Simulation summary

Q: What does DFT (PBEsol) give for a (11-20) slab of ordered Cs1.5Rb1.5Bi (P3m1, No. 156) (12.9 Å film)?
A: The mean distance to the nearest neighbour is 3.743 Å, the distance between the film's outermost nuclei is 10.54 Å and the shortest distance between two atoms is 3.550 Å.